DFT results

GLLB-SC predicts that PbSiS4 (I-4) has a directional harmonic mean hole mass ⟨1/m_h*⟩⁻¹ of 0.726 m₀.
PBE gives NaMoS3 (Pm-3m) (at 1.5 GPa) an atomic volume of 20.9 Å^3/atom.